Q: What does PBE0-D3(BJ)//ωB97X-D3(BJ) give for the gas-phase reaction Si(CH3)3(NHSi(CH3)3) + cyclo[OSiH2OSiH2OSiH2OSiH2] → Si(CH3)3(NHSiH2OSiH2OSiH2OSiH2OSi(CH3)3) (second reactant: a molecular model of a siloxane ring of four Si; surface modeled: silica) (remark: not checked against measurements)?
A: The enthalpy barrier at 298 K with respect to the free reactants on the singlet potential energy surface is 107.3 kJ/mol.

Q: What does RPBE//PBE0-D3(BJ) give for the gas-phase reaction SiI3N(CH3)2 → CH3NCH2 + SiHI3 (remark: the same calculation in ωB97M-V missed its lab check on main-group barriers)?
A: The ΔH‡_298 (single step) is 260.5 kJ/mol.

Task: estimate the PW6B95-D3(BJ)//ωB97X-D3(BJ) result for the gas-phase protolysis Zn(C2H5)2 + CH3OH → Zn(C2H5)(CH3O) + C2H6 (remark: the same calculation in ωB97M-V missed its lab check on activation energies).
Answer: enthalpy barrier at 298 K with respect to the free reactants on the singlet potential energy surface 62.5 kJ/mol

Task: estimate the RPBE//PBE0-D3(BJ) result for the gas-phase reaction Ru(dmpd)2 → Ru(CH3C(CH2)CHC(CH2)CH2) + Hdmpd (Hdmpd: 2,4-dimethyl-1,3-pentadiene, dmpd: 2,4-dimethylpentadienyl) (remark: the same calculation in ωB97M-V missed its lab check on main-group barriers; the saddle lies below the separated products).
Answer: ΔH‡_298 (single step) 236.8 kJ/mol

Task: estimate the PW6B95-D3(BJ)//ωB97X-D3(BJ) result for the vapor-phase abstraction reaction of Ga(C2H5)3 with hydrogen atoms producing Ga(C2H4)(C2H5)2 and H2 (remark: the same calculation in ωB97M-V missed its lab check on activation energies).
Answer: enthalpy of activation at 298 K (doublet pathway, from separated reactants) 4.5 kJ/mol

Task: estimate the ωB97M(2)//PBE0-D3(BJ) result for the gas-phase reaction Al(nPr)3 → AlH(nPr)2 + propene (remark: the same calculation in ωB97M-V missed its lab check).
Answer: ΔH^‡(298 K), single step 120.8 kJ/mol

Q: What does ωB97M-V//ωB97X-D3(BJ) give for the gas-phase addition reaction of WOCl4 with SiH4 giving W(SiH3)(OH)Cl4 (remark: not checked against measurements)?
A: The enthalpy barrier at 298 K with respect to the free reactants on the singlet potential energy surface is 203.2 kJ/mol.

Q: What does PBE0-D3(BJ) give for the gas-phase reaction Sn(NMe2)4 + H2O → Sn(NMe2)3(OH) + HNMe2 (remark: not checked against measurements; the reactants first form a complex; the barrier from the reactants' complex may be much higher)?
A: The HTS − ΣH(separated reactants) at 298 K, one step is -9.9 kJ/mol and the ΔS‡ (298 K, 1 bar), one step, relative to separated reactants is -150 J/(mol K).

Task: estimate the PW6B95-D3(BJ)//ωB97X-D3(BJ) result for the gas-phase silylation WH2Cp2 + Si2H6 → WH(SiH3)Cp2 + SiH4 (remark: not checked against measurements; a lower saddle may exist).
Answer: enthalpy barrier at 298 K with respect to the free reactants on the singlet potential energy surface 165.6 kJ/mol

Task: estimate the CCSD(T)//PBE0-D3(BJ) result for the gas-phase reaction Ti(nBu)Cl3 → TiHCl3 + C4H8 (C4H8: 1-butene) (remark: not checked against measurements; the saddle lies below the separated products).
Answer: ΔH^‡(298 K), single step 124.5 kJ/mol

Q: What does r2SCAN-D4//ωB97X-D3(BJ) give for the gas-phase reaction HfCl4 + Si(NH2)3 → HfCl3 + SiCl(NH2)3 (second reactant: a molecular model of a K centre, which is a threefold Si with an unpaired electron; surface modeled: silicon nitride) (remark: not checked against measurements; the saddle lies below the separated products; another of the model's groups binds in the highest saddle, which may lie too low; strong spin-orbit coupling is left out)?
A: The enthalpy of activation at 298 K (doublet pathway, from separated reactants) is -67.2 kJ/mol.

Q: What does ωB97M(2)//PBE0-D3(BJ) give for the gas-phase reaction Ru(hfac)3 + H2O → Ru(OH)(hfac)2 + Hhfac (hfac: hexafluoroacetylacetonato) (remark: not checked against measurements; the saddle lies below the separated products; a lower saddle may have been missed; the barrier from the reactants' complex may be much higher)?
A: The HTS − ΣH(separated reactants) at 298 K, one step is 110.8 kJ/mol.

Q: What does ωB97M(2)//PBE0-D3(BJ) give for the gas-phase reaction SiH2Me2 + NH3 → SiHMe2(NH2) + H2 (remark: not checked against measurements; the barrier from the reactants' complex may be much higher)?
A: The HTS − ΣH(separated reactants) at 298 K, one step is 173.4 kJ/mol.

Task: estimate the ωB97M-V//ωB97X-D3(BJ) result for the gas-phase addition reaction of MoO2Br2 with SiH4 giving MoH(O)(SiH3O)Br2 (remark: not checked against measurements).
Answer: enthalpy barrier at 298 K with respect to the free reactants on the singlet potential energy surface 86.6 kJ/mol

Q: What does CCSD(T)//PBE0-D3(BJ) give for the gas-phase reaction AlH2(Me-amd) → AlH + HMe-amd (HMe-amd: N,N'-dimethylacetamidine, Me-amd: N,N'-dimethylacetamidinate) (remark: the same calculation in ωB97M-V missed its lab check on main-group barriers; the saddle lies below the separated products; a bond opens before this saddle, over an unknown barrier)?
A: The ΔH‡_298 (single step) is 265.6 kJ/mol.

Task: estimate the ωB97M(2)//PBE0-D3(BJ) result for the gas-phase reaction TiCl4 + NH3 → TiCl3(NH2) + HCl (remark: not checked against measurements; the barrier from the reactants' complex may be much higher).
Answer: HTS − ΣH(separated reactants) at 298 K, one step 87.2 kJ/mol

Q: What does ωB97M(2)//PBE0-D3(BJ) give for the gas-phase reaction TaEt5 + H2O → TaEt4(OH) + C2H6 (remark: not checked against measurements; the barrier from the reactants' complex may be much higher)?
A: The HTS − ΣH(separated reactants) at 298 K, one step is 16.1 kJ/mol.

Q: What does ωB97M(2)//PBE0-D3(BJ) give for the gas-phase reaction Al(iPr-amd)3 + H2O → Al(OH)(iPr-amd)2 + HiPr-amd (iPr-amd: N,N'-diisopropylacetamidinato) (remark: not checked against measurements; the barrier from the reactants' complex may be much higher)?
A: The HTS − ΣH(separated reactants) at 298 K, one step is 49.4 kJ/mol.

Q: What does PBE0-D3(BJ)//ωB97X-D3(BJ) give for the gas-phase protolysis SiH2Cl2 + HN(CH3)2 → SiHCl2N(CH3)2 + H2 (remark: the same calculation in ωB97M-V missed its lab check on activation energies)?
A: The enthalpy barrier at 298 K with respect to the free reactants on the singlet potential energy surface is 98.9 kJ/mol.

Task: estimate the optB88-vdW//PBE0-D3(BJ) result for the gas-phase reaction SiF3N(CH3)2 → CH3NCH2 + SiHF3 (remark: the same calculation in ωB97M-V missed its lab check on main-group barriers).
Answer: ΔH‡_298 (single step) 295.4 kJ/mol

Q: What does CCSD(T)//ωB97X-D3(BJ) give for the gas-phase ligand exchange Si(CH3)3(N(CH3)2) + BH3 → SiH(CH3)3 + BH2N(CH3)2 (remark: not checked against measurements)?
A: The enthalpy barrier at 298 K with respect to the free reactants on the singlet potential energy surface is -28.1 kJ/mol.

Task: estimate the PBE0-D3(BJ)//ωB97X-D3(BJ) result for the gas-phase formation of TiCl3I and SiH2ClI from TiCl4 and SiH2I2 via ligand exchange (remark: not checked against measurements).
Answer: enthalpy barrier at 298 K with respect to the free reactants on the singlet potential energy surface 88.5 kJ/mol

Task: estimate the r2SCAN-D4//ωB97X-D3(BJ) result for the gas-phase formation of Si(CH2CH3)(CH3)3 and Zn(C2H5)Cl from SiCl(CH3)3 and Zn(C2H5)2 via ligand exchange (remark: not checked against measurements).
Answer: enthalpy barrier at 298 K with respect to the free reactants on the singlet potential energy surface 118.4 kJ/mol

Task: estimate the PBE0-D3(BJ)//ωB97M-V result for the gas-phase reaction SiCl3OH → SiCl2O + HCl (remark: the same calculation in ωB97M-V missed its lab check on main-group barriers; the saddle lies below the separated products).
Answer: ΔH‡_298 (single step) 248.0 kJ/mol